DFT results

Nb6P2N (space group C2/m) / r²SCAN / elastic tensor component C46: 1.2 GPa